Computed values

Meep, on r²SCAN with the gap of HSE06 gives Bi<sub>2</sub>SF<sub>4</sub> (No. 166) a polarization extinction ratio (PER) of the wire grid at 193 nm of 14.4 dB and a transmission of the wire grid at 193 nm of 28 %.
Meep, on r²SCAN with the gap of HSE06 gives SnSi4Se6S4 (I-4) a polarization extinction ratio (PER) of the wire grid at 193 nm of 40.3 dB and a transmission of the wire grid at 193 nm of 26 %.
Meep, on r²SCAN with the gap of HSE06 predicts that GaHfNbO<sub>6</sub> (No. 82) has a polarization extinction ratio (PER) of the wire grid at 193 nm of 46.2 dB and a transmission of the wire grid at 193 nm of 27 %.
Meep, on r²SCAN predicts that zincblende cobalt mononitride has a polarization extinction ratio (PER) of the wire grid at 193 nm of 11.0 dB and a transmission of the wire grid at 193 nm of 23 %.